r2SCAN gives amorphous Al51Hf29Ti20 oxide (remark: a learned potential made the glass) a static dielectric constant of 14.105.
r2SCAN predicts that amorphous Hf58Si25Nb17 oxide (remark: a learned potential made the glass) has a static dielectric constant of 14.090.
r2SCAN predicts that a-Hf–Ti–O (16.7 at.% Hf, 16.7 at.% Ti and 66.7 at.% O) (remark: a learned potential made the glass) has a static dielectric constant of 24.499.
r2SCAN gives a-Nb–Ta–La–O (15.1 at.% Nb, 10.9 at.% Ta, 3.6 at.% La and 70.4 at.% O) (remark: a learned potential made the glass) a static dielectric constant of 23.037.